DFT results

compound, case, theory, remark, "binding energy of the W 4f7/2 photoemission line (zero at the Fermi level, calibrated using one measured line) [eV]", XPS chemical shift of W 4f7/2 from the substrate component [eV]
bare W(110), "surface W atom (bonded to 10 W, and to Cl of the adsorbate; level with the adsorbate-free surface's top heavy atom; one of 2 alike) beside intact adsorbed ZrCl4, coverage 0.88 per nm²", RPBE ΔSCF on r2SCAN+rVV10 geometries, "its lab check passed, but had no case like this; partly dissociated, with a bond stretched by over 18%", 31.22, -0.18